Computed values

Calculations on a surface In atom (bonded to 3 P, and to N of the adsorbate; 0.5 Å below the adsorbate-free surface's top heavy atom) beside intact adsorbed NH3 on bare, unpassivated (110) InP (coverage 0.68 per nm²) with r2SCAN ΔSCF on r2SCAN+rVV10 geometries (remark: its lab check passed, but had no case like this) yield an indium 3d5/2 core-electron binding energy shift (ΔCEBE) from the same level in the substrate of 0.03 eV, an initial-state term of ΔEB(In 3d5/2) relative to the substrate line of -0.23 eV and a relaxation contribution to the In 3d5/2 chemical shift with respect to the substrate peak of 0.26 eV.